Computed values

| compound | space group | system | theory | N(E) within ~0.4 eV of EF [states/eV per atom] |
|---|---|---|---|---|
| InAlAsSb | R3m | Se substituting for As, 25% Se | PBE | 0.421 |
| Zr2CS MAX phase | - | P on the C site (P_C), substitution level 1/8 | r2SCAN | 0.276 |